Bi1 Fe1 La1 O6 Sc1 (R3), uniaxial strain ∥ [0001]: +0.75% | PBEsol (remark: not the ground state) | largest spin moment on one atom: 3.668 μB | energy relative to the unstrained cell: 0.259 meV/atom | uniaxial stress, positive in tension: 0.759 GPa
Co1 K1 Mn1 O4 (Pmmn) | PBE+U | largest spin moment on one atom: 3.170 μB
Gd1 O3 Sc1 (P3m1) | LDA | largest spin moment on one atom: 6.765 μB
Co5 Mg3 O8 (Pm) | PBE (remark: not the ground state) | largest spin moment on one atom: 2.623 μB
Co2 F6 Li1 (P4$_2$nm) | PBE+U | largest spin moment on one atom: 3.250 μB
Sc3MnO6 (Cmc21) | PBE+U | largest spin moment on one atom: 3.790 μB
In1 Li2 O8 V3 (C2/m) | PBE+U | largest spin moment on one atom: 1.850 μB
Ni2 O9 Ta2 V2 (P$\bar{3}$c1) | r2SCAN | largest spin moment on one atom: 2.480 μB
Mo1 Te4 Ti1 (P4/mmm), (001)-plane biaxial strain: -0.75% | HSE06 | largest spin moment on one atom: 1.872 μB
Co2 Li3 O6 V1 (C2/m), uniaxial ε_[010] = -3%, ε$_⊥$ = 0 | PBEsol | largest spin moment on one atom: 1.501 μB | energy relative to the unstrained cell: 8.901 meV/atom | uniaxial stress, positive in tension: -11.28 GPa
Co1 F6 K2 Pt1 (P4/mmm) | LDA | largest spin moment on one atom: 2.475 μB
As1 B2 Co1 Fe4 (I4/mcm) | PBE | largest spin moment on one atom: 1.660 μB